compound  space group  case  functional  result
Cu₄Ho₂As₅  I4/mmm  -  r2SCAN+rVV10  formation energy per atom -0.68 eV atom⁻¹
Ge₃Te₄  R3̄m  -  r2SCAN+D4  formation energy per atom -0.02 eV atom⁻¹
SnMoO2  C2/m  -  r2SCANh  largest site-resolved magnetic moment 1.62 μB; saturation magnetization 0.00 T; FM stabilisation energy against the most favourable competing order -130 meV per magnetic atom
9R lithium metal  R3̄m  -  optB86b-vdW  formation energy per atom 0.00 eV atom⁻¹
Sr₆FeC₂N₇  P2₁2₁2  -  hybrid DFT (HSE06)  calculated band gap 1.68 eV
Mn₂La₂O₃Se₂  I4/mmm  -  DFT (r2SCAN)  bulk elastic modulus 83 GPa
Hf3Ni3Sb4  I-43d  -  AMSET without the carriers' screening of phonons (r2SCAN's bands fitted to HSE06's, with spin-orbit coupling)  relative contribution of polar optical phonons to electron scattering in the pure crystal at 600 K 97 %; AMSET n-type PF_best/PF_worst at 600 K and the optimal doping for the best axis 1.0; (S²σ)_max along the best-performing axis (n-type, T = 600 K, AMSET) 31.7 μW/(cm K²); electrical conductivity at an electron concentration of 10¹⁹ cm⁻³ and 600 K (AMSET) 179 S/cm; electron mobility at n = 10¹⁹ cm⁻³ and 600 K (AMSET) 111 cm²/(V s)
edgarbaileyite (Hg₆Si₂O₇)  -  -  DFT (r2SCAN)  magnetization M 0.00 μB/atom
SnPt₂Li₂  P1̄  (100) slab  r2SCAN+rVV10  WF 3.14 eV
Hf₃SiC  Cmcm  -  DFT (r2SCAN)  theoretical density 11.66 g cm⁻³; energy relative to competing phases 39 meV/atom; E_coh per atom 7.19 eV atom⁻¹; N(EF) 0.47 per eV per atom
VZrAs  Pnma  -  DFT (r2SCAN)  magnetization M 0.00 μB/atom
ZnCd₃S₄  P4̄3m  -  DFT (r2SCAN)  maximum directional lattice thermal conductivity at 300 K from the Boltzmann transport equation with r2SCAN 10.59 W/m-K
MgCo2  Fd-3m  -  DFT (r2SCAN)  bulk elastic modulus 128 GPa
Sc₂GeO₅  C2/c  -  Boltzmann equation in the hybrid HSE06  coherence fraction κC/κL at 300 K (HSE06, BTE) 7.74 %; highest-to-lowest directional ratio of lattice thermal conductivity κl at 300 K obtained by solving the BTE with HSE06 1.17; HSE06 Boltzmann-transport lattice thermal conductivity κl along the poorest-conducting direction at 300 K 9.17 W/m-K; average frequency-normalised phonon broadening at 300 K at the HSE06 level 1.2 %; orientation-averaged phonon thermal conductivity at 300 K calculated with the HSE06 hybrid functional 9.85 W/m-K
ZrTe₄  I4₁/amd  -  hybrid DFT (HSE06)  calculated band gap 0.00 eV
La4Zn2O  I4/mmm  (112) surface  r2SCAN+rVV10  surface energy σ 1.06 J/m2